Computed values

PBE run on tetragonal PbTiO3, Bi_Ti defect, 1 in 6 finished: lattice constant a = 3.882 Å, lattice constant c = 4.942 Å, mean distance from the doped site to its nearest neighbour = 2.105 Å, change in volume per atom = 5.951 %
LDA run on ScAg2 intermetallic (space group I4/mmm), (0 0 1) surface plane, 9.0 Å film finished: density of states within about 0.2 eV of the Fermi level = 0.959 states/eV per atom
WC run on InAlPSb (space group R3m), neutral In vacancy, 28-atom cell (remark: doubtful: the moment doesn't fit the electron count, so bands are partly filled on this k-mesh) finished: net spin moment of the cell = 1.683 μB, largest spin moment on one atom = 0.455 μB
HSE06 run on MnZnCl4 (manganese zinc chloride), ultrathin sheet finished: magnetic moment = 0.8 μB/atom